[DFT (r2SCAN)] tetragonal RuSnPb2O6 (P4/mmm) (remark: doubtful): density of states within about 0.2 eV of the Fermi energy = 0.199 states/eV per atom, highest spin moment of any atom = 1.438 Bohr magnetons
[DFT-PBE] rhombohedral Ga2Al3As4Bi (R3m): density of states within about 0.2 eV of the Fermi energy = 0.050 states/eV per atom